Computed values

Compound  Case  Method  Remark  Result
amorphous SiO2 with 4.1 OH per nm²  reaction OH* + Si(OH)(OtBu)3 → C12H27O4Si* + H2O (Si(OH)(OtBu)3 = tris(tert-butoxy)(hydroxy)silane) at a full inhibitor layer of (dimethylamino)trimethylsilane (bound by SiMe3(NMe2) + H* → SiC3H9* + C2H7N; 2.8 per nm²), less one molecule per cell,, 1.45 nm² cell, gas at 10 Pa  transition-state theory on r2SCAN+rVV10  not checked against measurements; one patch of a glass that a learned potential made; the slab has a lower form; with estimated vibrations  Arrhenius parameter Ea for the rate constant from the adsorbed state at 250 °C 1.46 eV; log10(A / s⁻¹) for the reaction from the adsorbed state at 250 °C 12.4; log10 of the rate constant from the adsorbed state in s⁻¹ at 250 °C -1.6; log10(k_−1/s⁻¹) for the reverse step at 250 °C 7.0; −kB d ln k_des/d(1/T) of the gaseous product at 250 °C 0.31 eV; log10 of the product desorption prefactor in s⁻¹ (250 °C) 12.1
clean tungsten (110) surface  reaction [C2H5O]* + HfI4 → I* + [C2H5O]HfI3 at a full inhibitor layer of ethanol (bound by EtOH → C2H5O* + ½ H2; 6.7 per nm²), lateral cell area 1.48 nm², under 10 Pa of gas  transition-state theory on optB88-vdW//r2SCAN+rVV10  not checked against measurements; a lower path may exist; from a constrained structure, not a true saddle; the top may be a constrained point on the way into the layer; with estimated vibrations  Arrhenius parameter Ea for the rate constant from the adsorbed state at 250 °C 1.20 eV; log10 of the rate constant from the adsorbed state in s⁻¹ at 250 °C 0.5; log10(k_−1/s⁻¹) for the reverse step at 250 °C 0.5; lg of the reactive collision probability at the surface at 250 °C -11.1
amorphous HfO2 with 6.7 OH/nm²  reaction O-H* + InCp → O-In* + CpH (InCp = (cyclopentadienyl)indium), lateral cell area 1.19 nm², under 10 Pa of gas  transition-state theory on ωB97M-V//r2SCAN+rVV10  r2SCAN+rVV10 missed its lab check on sticking probabilities; one patch of a glass that a learned potential made  Arrhenius parameter Ea for the rate constant from the adsorbed state at 250 °C 0.98 eV; log10 of the rate constant from the adsorbed state in s⁻¹ at 250 °C 2.5; log10(k_−1/s⁻¹) for the reverse step at 250 °C 5.4; lg of the reactive collision probability at the surface at 250 °C -5.2